Simulation summary

With transition-state theory on ωB97M-V//r2SCAN+rVV10, we obtain for the etch step *Ga + *AsH + HF(g) + H2O(g) → *Ga-F + *AsH-H + H2O(g) (HF splitting its H-F bond over Ga and AsH, with H2O as the proton's relay) on GaAs(100)-(2×2), ending in As dimers with one H each (1.28 nm² cell) (remark: not checked against measurements) a log10 of the rate constant of crossing the barrier in s⁻¹ (from the adsorbed state, 25 °C) of -7.4, a log10 of the rate constant of crossing the barrier in s⁻¹ (from the adsorbed state, 250 °C) of 0.6 and a log10 of the rate constant of crossing the barrier in s⁻¹ (from the adsorbed state, 600 °C) of 4.8.
Calculations on a shorted capacitor of polar (Pca21) Hf0.5Zr0.5O2 (001) between Si-ended WSi2(001) electrodes (8 cation planes thick, ordered alloy, tetragonal WSi2 strained to fit the film, abrupt single-domain model, polarization counted from cubic fluorite) with r2SCAN+rVV10 (remark: not checked against measurements) yield an out-of-plane electric field in the film (negative if it opposes the polarization) of 5.2 MV/cm.
Calculations on an isolated W adatom on Ta(110) with 25% Ge in the top layer with RPBE (remark: the same calculation in r2SCAN+rVV10 missed its lab check on metal adatoms; a lower site may have been missed; the adatom is metastable, as it's lower once it enters or rearranges the surface; the clean slab's structure differs between functionals; the added element's arrangement is assumed) yield an adsorption energy from the free atom (negative if bound) of -6.050 eV.
With rev-vdW-DF2//r2SCAN+rVV10, we obtain for dicobalt hexacarbonyl tert-butylacetylene adsorbed on fluorinated rutile SnO2(110), with 4.7 terminal F and 4.7 bridging F per nm² (coverage 0.78 × 10¹⁴ cm⁻², molecular state) (remark: not checked against measurements; its spin isn't that in which it was relaxed; the gap nearly closes, so it's sensitive to the cell and method; depends on the slab's thickness) an adsorption energy (negative if bound) of -1.27 eV.